DFT results

Task: estimate the LDA result for the Cu₃Co (110) surface [P4/mmm] (3.5 Å thick layer).
Answer: work function Φ 5.03 eV

Task: estimate the PBE+D3(BJ) result for the AgAu₄ (001) surface [Immm] (14.7 Å thick layer).
Answer: work function Φ 4.94 eV

Task: estimate the optB88-vdW result for a 2D form of SnTiSe₄ [P2/m] (layer number N = 1).
Answer: work function Φ 5.89 eV

Task: estimate the PBE result for a 2D form of MoOS [P4/nmm] (layer number N = 1).
Answer: work function Φ 5.14 eV

Q: What does PBEsol give for the (11-20) surface of MoP [P-6m2] (8.1 Å film)?
A: The work function Φ is 4.63 eV.

Task: estimate the PBE+rVV10L result for the (010) surface of ZrTiSi4 [Pmmn] (5.4 Å film).
Answer: work function Φ 4.43 eV

Q: What does PBE give for a (110) thin film of titanium mononitride (ca. 9 Å thick, outermost titanium exchanged for hafnium)?
A: The work function Φ is 3.74 eV.

Task: estimate the PBEsol result for the L10 PtNi (110) surface [P4/mmm] (5.7 Å thick layer).
Answer: work function Φ 5.43 eV

Task: estimate the PBE+D3 result for Sb_S× (next to 1 Bi and 2 Sb) in a sheet of BiSbS₃ (simulation box of 20 atoms) (remark: doubtful).
Answer: work function Φ 5.89 eV

Q: What does revPBE give for the (010) surface of LaAu [Cmcm] (5.7 Å film)?
A: The work function Φ is 1.62 eV.

Q: What does PBE give for the (101) surface of C16 Zr2Ni [I4/mcm] (4.1 Å film)?
A: The work function Φ is 3.56 eV.

Task: estimate the r²SCAN+rVV10 result for the Sn₃Y (111) surface [Pm-3m] (10.6 Å thick layer).
Answer: work function Φ 3.94 eV